Calculated properties

α-quartz SiO2 (P3221), Mg on Si's site next to a vacancy of O, charge -1, spin 1/2, about C1 symmetry, nucleus: O with 2 Si at 1.61 to 1.62 Å, 1.62 Å from the atom with the most spin
functional: HSE06 hybrid DFT
isotropic ¹⁷O hyperfine coupling a: -44.6 MHz
axial ¹⁷O hyperfine coupling b (A∥ = a + 2b): -12.7 MHz
quadrupole coupling eQVzz/h of ¹⁷O: -5.18 MHz
field-gradient asymmetry η: 0.42
net spin on the atom (in its Voronoi cell): 0.075 electrons
net s spin on the atom (in its PAW sphere): 0.005 electrons

gas-phase conversion of SiBr$_{4}$ to SiBr$_{3}$OCHO via protonolysis by HCOOH with release of HBr
functional: transition-state theory with Eckart tunneling on r²SCAN-D4//ωB97X-D3(BJ)
remark: the same calculation in ωB97M-V missed its lab check on rates; part of the path wasn't followed, so the barrier may be higher
log10 of the rate constant in cm³ molecule⁻¹ s⁻¹ (100 °C, high-pressure limit): -23.9
log10 of the rate constant in cm³ molecule⁻¹ s⁻¹ (200 °C, high-pressure limit): -21.9
log10 of the rate constant in cm³ molecule⁻¹ s⁻¹ (300 °C, high-pressure limit): -20.6
log10 of the rate constant in cm³ molecule⁻¹ s⁻¹ (400 °C, high-pressure limit): -19.7

silicon dangling bond back-bonded to three carbon atoms near the interface of SiO$_{2}$ with the (11$\bar{2}$0) face of 4H-SiC, 0.8 Å into the 4H-SiC from interface 2, total charge +1, reaction: Si-H + H on an anion → bare Si + H2
functional: r2SCAN meta-GGA
remark: one path at one site in one model; the H2 is bound to the site; only H's modes are counted; the same calculation in HSE06 missed its lab check
zero-point correction to the forward barrier (with hydrogen): -0.117 eV
zero-point correction to the forward barrier (with deuterium): -0.083 eV
zero-point correction to the reverse barrier (with hydrogen): -0.016 eV
zero-point correction to the reverse barrier (with deuterium): -0.011 eV
zero-point correction to the reaction energy (with hydrogen): -0.101 eV
zero-point correction to the reaction energy (with deuterium): -0.072 eV

the gas-phase dissociative electron attachment e⁻ + SiFBr2I → SiFBr2⁻ + I
functional: CCSD(T)//ωB97X-D3(BJ)
remark: not checked against measurements
thermochemical threshold energy at 0 K: 0.10 eV

Cl at the coincidence interface of Ir(111) with N-terminated wurtzite AlN(000-1), most stable site, one solute atom per 0.77 nm², matched at 4:3 surface cells, rotated by 30°, AlN strained by 1% and 1%
functional: r2SCAN meta-GGA
remark: an idealized interface, with no sites tried inside the AlN
shortest Cl-Ir distance from the solute: 2.32 Å
shortest Cl-N distance from the solute: 2.65 Å
shortest Cl-Al distance from the solute: 2.67 Å
Bader charge of the Cl solute: -0.40 e
Voronoi volume of the Cl solute: 16.8 Å³

RhCl(CO)$_{2}$* dissociation to RhCl(CO)* + CO* on CO-precovered Rh(111) (7.9 CO nm⁻²), 1.01 nm² surface supercell
functional: RPBE//rev-vdW-DF2
remark: any barrier to entering the layer is left out
energy of the transition state relative to the gas-phase reactant: 0.45 eV

dicobalt hexacarbonyl tert-butylacetylene adsorbed on bare C54-TiSi2(001), associative (non-dissociative) adsorption at 0.64 nm⁻²
functional: r²SCAN+rVV10
remark: partly dissociated, with a bond stretched by over 18%; the thin slab distorts; the surface is metastable, as it has a lower form
deformation energy of the surface: 0.87 eV
deformation energy of the adsorbate: 9.64 eV
interaction energy of the deformed adsorbate and surface: -15.41 eV
nonlocal dispersion term of the adsorption energy: -1.17 eV

SiH$_{2}$Cl$_{2}$ on hydroxylated h-La$_{2}$O$_{3}$(0001) (10.0 OH/nm²), coverage 0.83 per nm², reacted: split into SiH2 (on O) and 2 × Cl (on La), 2 Si-Cl bonds opened
functional: RPBE-D3//r²SCAN+rVV10
remark: not checked against measurements; one of several forms of this termination; the surface is metastable, as it has a lower form; other products may be lower
reactive adsorption energy from the gas (negative if exothermic): -2.87 eV

non-crystalline HfO$_{2}$ with 6.7 F atoms per square nanometre, reaction Hf* + 4 F* + C2H6(g) → Hf vacancy + HfF3(C2H5)(g) + HF(g) at a top Hf atom (originally bonded to 5 F and 1 O), surface unit cell of 1.19 nm²
functional: ωB97M-V//r²SCAN+rVV10
remark: r2SCAN+rVV10 missed its lab check on which materials etch; one patch of a glass that a learned potential made; the surface is metastable, as it has a lower form
overall reaction energy per atom removed: 6.79 eV

non-crystalline In–Ga–Zn oxide with [In]:[Ga]:[Zn] = 1:2:1, O atom (bonded to 1 Ga and 2 Zn; 3.48 Å from the defect) at an O vacancy holding two H (charge 0; as two H on metals; the missing O was bonded to 1 In, 2 Ga and 1 Zn; nearest metals Zn at 1.9 Å, Ga at 2.0 Å, In at 2.2 Å, Ga at 3.0 Å and Ga at 3.2 Å)
functional: r2SCAN meta-GGA
remark: such values missed their lab check; a learned potential made the glass; includes a lasting rearrangement of the glass
quadrupole coupling C_Q of ¹⁷O: 3.41 MHz
field-gradient asymmetry η: 0.79

wet-etch step in which aqueous HF$_{2}$⁻ breaks the Ge-H bond of SiGe (modeled as the cluster GeH(SiH$_{3}$)F-H), with 3 extra explicit water molecules and 1 M etchant, via an associative route
functional: ωB97M-V/C-PCM//B3LYP-D4
remark: this method missed its lab check; no saddle was found, so a constrained structure stands in for it
Gibbs energy of the first transition state relative to the separated reactants (Ge-F forms, 25 °C): 29.0 kJ/mol

F on O's site in amorphous In-Ga oxide (In:Ga = 2:1), at an O site originally bonded to Ga at 1.85 Å, In at 2.17 Å, In at 2.18 Å, Ga at 2.23 Å
functional: DD-PBE0
remark: a learned potential made the glass; not checked against measurements; one site in one model
reaction energy of filling the O vacancy (negative if favourable) (from ½F2, charge 0 when empty and +1 when filled, Fermi level at the conduction band minimum): -4.16 eV
reaction energy of filling the O vacancy (negative if favourable) (from ½F2, charge +2 when empty and +1 when filled, Fermi level at the conduction band minimum): -4.16 eV